V2Pd2C (10-11) in R-3m, 9.8 Å film
functional: HSE06
density of states within about 0.2 eV of the Fermi level: 0.560 states/eV per atom

NiAs-type CoSb in P63/mmc, (11-20) surface, 9.6 Å film
functional: TM
work function: 4.76 eV

In3Se2 in Fdd2, neutral selenium interstitial, 30-atom cell
functional: r2SCAN
density of states within about 0.4 eV of the Fermi level: 0.207 states/eV per atom

Mn2Co3Al in Cmmm
functional: PBEsol
lattice constant a: 3.953 Å
lattice constant b: 11.87 Å
lattice constant c: 2.843 Å
density: 7.811 g/cm³
mean distance to the nearest neighbour: 2.422 Å
shortest distance between two atoms: 2.419 Å

Hf3W3C4Si2 in P3m1, neutral hafnium monovacancy (site 3 of 3), 48-atom cell
functional: r2SCAN+SOC
remark: doubtful: the cells may differ in a second way, such as a distortion that only some of them made, so their differences needn't come from the stated change
density of states within about 0.4 eV of the Fermi level: 0.377 states/eV per atom

Ba4Ga (001) in I4/m, 12.5 Å film
functional: r2SCAN
computed band gap: 0.00 eV

Cu4SnSiS6 in Cm
functional: r2SCAN
elastic Debye temperature: 337.0 K

YAuO2 in R-3m, (11-20) surface, 12.4 Å film
functional: r2SCAN
mean distance to the nearest neighbour: 2.063 Å
distance between the film's outermost nuclei: 10.45 Å
shortest distance between two atoms: 2.000 Å

BaLa3 (11-20) in R-3m, 11.2 Å film
functional: PBEsol
density of states within about 0.2 eV of the Fermi level: 1.743 states/eV per atom

YZrZn4 in F-43m, neutral yttrium monovacancy, 24-atom cell
functional: r2SCAN
mean outward shift of the defect site's first shell of neighbours: -0.080 Å
largest shift of a host atom: 0.326 Å

ZrPd2In (110) in Fm-3m, 6.9 Å film
functional: LDA
remark: doubtful: the k-mesh, or the interpolation on it, may be too coarse
density of states within about 0.2 eV of the Fermi level: 0.577 states/eV per atom

B-tantalum(V) oxide, silver at the tantalum position, 1 in 8
functional: DSH
computed gap between filled and empty levels: 2.537 eV

BeZn4Te5 in R3m, gallium at the zinc position (site 3 of 4), 1 in 16
functional: HSE06
remark: doubtful: it includes the strain energy of another functional's geometry
substitution energy: 1.51 eV

Hf6RuIn2 in P-62m, neutral ruthenium-on-hafnium antisite (14-fold site), 27-atom cell, from the pure elements
functional: TM
remark: doubtful: it includes the strain energy of another functional's geometry
formation energy: 0.74 eV

Ta2WAl (110) in P4/mmm, 7.0 Å film
functional: PBEsol
work function: 4.93 eV

Mg3Zn5O8 in Pm, neutral oxygen monovacancy (site 3 of 8), 32-atom cell, from the pure elements
functional: SevenNet-0 (machine-learned potential)
formation energy: 6.02 eV